1. the aqueous reaction H3PO4 + Si(OH)(OSiH3)(NHSiH3)2 → SiH3(NH2) + Si(OH)(OSiH3)(NHSiH3)(OP(O)(OH)2), undissociated molecules at 1 mol/L in pure water, no explicit solvent: ωB97M-V/SMD//B3LYP-D4 (remark: checked against only a few measurements) Δ_rG(25 °C) -32.7 kJ/mol, electronic reaction energy ΔE -40.7 kJ/mol
2. amorphous 5:1:6 indium-gallium-zinc oxide, In atom (bonded to 6 O at 2.12 to 2.29 Å), defect-free, melt-quenched sample 4: r²SCAN with semicore states (remark: such values missed their lab check, which had only other elements; a learned potential made the glass; the sign means little, as η is near 1) C_Q (e²qQ/h) of ¹¹⁵In 107 MHz